Computed values

(001) face of silicon (2×1 structure, rest of the surface covered with H), band of the antisymmetric Si-H stretch of SiH3 bonded to Si (4 modes per cell) at the reacting site after the step Si2H6(g) → SiH3* + SiH3* (at the two atoms of one dimer (bare Si and bare Si)), slab model with a cell area of 2.4 nm²; PBEsol (remark: the product may have lower forms); intensity-weighted average harmonic wavenumber: 2145 cm-1